Calculated properties

| formula | symmetry | functional | result |
|---|---|---|---|
| (0001)-oriented AlGeTe₃ surface | R3̄, No. 148 | r2SCAN+D4 | specific surface energy 0.12 J/m2 |
| PdSeO₄ | C2/c, No. 15 | HSE06+D3 | net spin moment 0.00 μB/atom |
| CuV(PO4)2 | P21/m | r2SCAN+U | density 3.75 g cm⁻³; decomposition energy (negative if stable) 33 meV/atom |
| ordered CuIn₀.₅Ga₀.₅S₂ | I4̄, No. 82 | derived from AMSET without the carriers' screening of phonons (r2SCAN's bands fitted to HSE06's, with spin-orbit coupling), and from the phonons' Boltzmann equation (r2SCAN) | maximum p-type thermoelectric figure of merit at 600 K (κ_L scaled from 300 K) 0.366 |